Computed values

sandwich of non-crystalline SiO2 between TiN(001) slabs (oxygen content raised by 1.7 atoms per nm²), N atom (bonded to 4 Ti at 1.95 to 2.08 Å; 2.2 Å from the defect's centre; in the electrode's outer plane) at a Ti vacancy (in the electrode's outer plane) in a stack; LAK ΔSCF on r2SCAN geometries (remark: atoms' shifts narrowly missed their lab check; one small model of the interface); N 1s CEBE (zero at E_F, scale calibrated to one measured line) 396.05 eV; ΔBE of N 1s (reference: mean line inside the electrode, defect absent) -1.12 eV
calcium- and silicon-codoped wurtzite Al0.67Sc0.33N, with 8.33% and 8.33% of cation sites occupied, respectively, zero stress, one Al24Sc16Si4Ca4N48 SQS supercell, coherent switching path through the planar layered-hexagonal structure; r2SCAN (remark: the same calculation in r2SCAN+rVV10 missed its lab check; real films switch at far lower fields); theoretical intrinsic coercivity from the steepest slope of the polarization-reversal path, forward 16.3 MV/cm; intrinsic coercive field for backward switching, from the steepest slope of the energy path 23.4 MV/cm
BH3 adsorbed on Ir(211) precovered with 1.6 acac per nm², 1.82 nm² cell, acac: acetylacetonate; rev-vdW-DF2 (remark: this method missed its lab check on clean surfaces; a bond is so stretched that an adsorbate may be little more than its pieces; an adsorbed state may be short-lived; the layer has a lower arrangement that the search missed; the search may have missed a lower arrangement of the layer); adsorption energy (negative values indicate binding) -2.00 eV
NiSi2 (Fm-3m), Sc on Ni's site; optB86b-vdW on r2SCAN geometries (remark: not checked against measurements); dissolution energy of Sc with elemental bulk Sc and Ni as reference states 2.79 eV
gaseous S(NHMe)(NEtMe), name: (ethylmethylamido)(methylamido)sulfur; CCSD(T)//ωB97X-D3(BJ) (remark: not checked against measurements); vertical ionization energy 8.43 eV; IE_ad 7.30 eV
Ni_3/ZnO(10-10) (wurtzite, bare surface), most favorable adsorption geometry found, cluster unreacted with the surface; rev-vdW-DF2 (remark: the same calculation in r2SCAN+rVV10 missed its lab check; rests on an intact structure that is metastable against reacting with the surface); formation energy per atom relative to the bulk metal 1.57 eV
amorphous ternary oxide containing indium and gallium in a mole ratio of 2 to 1, O atom (bonded to 4 In at 2.08 to 2.24 Å), defect-free, melt-quenched sample 3; r2SCAN (remark: such values missed their lab check; a learned potential made the glass); electric quadrupole coupling constant C_Q of the O-17 nucleus 2.33 MHz; quadrupolar asymmetry parameter η_Q 0.28
Ga7AlAs8 (No. 216), Sb(As) center, ordered alloy, 16e site, CN = 4 (Ga), mean bond 2.46 Å; HSE06; single stable charge state of the dopant 0.00 e
normal-density SiO2 continuous random network generated by bond switching, reaction Si-O + HCl → Si-Cl + H-O of one molecule with one Si-O bond, one representative site, d(Si–O) = 1.62 Å, ∠Si–O–Si = 127°, attacked Si bound to 4 O, leaving O to 2 Si; r2SCAN+rVV10 (remark: this method missed its lab check on reaction energies; the glass is a bond-switching model); reaction free energy (25 °C, 1 bar of each gas) 1.63 eV; reaction free energy (400 °C, 1 bar of each gas) 2.17 eV; reaction free energy (900 °C, 1 bar of each gas) 2.86 eV
near-interface In_Hf in an a-HfO2/a-InGaZn4O7 stack, z = 2.6 Å into a-HfO2 (z = 0 at interface 1), bonding neighbors: 7 O; HSE06 (remark: one site in one model; includes a wider rearrangement of the stack; involves a charge at which the stack's own anions bond to each other; this method missed its lab check); Fermi level above the amorphous InGaZn4O7 VBM at which charge states +1 and -1 have equal formation energy 1.50 eV; E_CBM(a-InGaZn4O7) − ε(+1/-1) 0.97 eV; Fermi level above the amorphous HfO2 VBM at which charge states +1 and -1 have equal formation energy 1.28 eV; E_CBM(a-HfO2) − ε(+1/-1) 4.28 eV
a bilayer of GaSe-type GaInS2 (S-Ga-In-S from the bottom) on HfSe2 sliding from AbC AccA to AbC BaaB stacking, sites lettered from the bottom, anions in capitals, strained to a common lattice; r2SCAN+rVV10 (remark: not checked against measurements; the shear stress is rough); theoretical interfacial shear strength for sliding out of AbC AccA stacking 350 MPa
hydroxylated hexagonal La2O3(0001) (10.0 OH/nm²), C atom (in C9H24N3Zr; bonded to 2 H, N and C; one of 3 alike) of the adsorbed product of the step O-H* + Zr(NEtMe)4 → O-Zr(NEtMe)3* + HNEtMe, adsorbed at a surface density of 0.83 × 10¹⁴ per cm²; PBEsol ΔSCF on r2SCAN+rVV10 geometries (remark: not checked against measurements; one of several forms of this termination; the surface is metastable, as it has a lower form; the product may have lower forms; a little less sure, as it converged slowly); ΔE_B(C 1s) relative to gas-phase tetrakis(ethylmethylamino)zirconium (C bonded to 2 H, N and C) -1.40 eV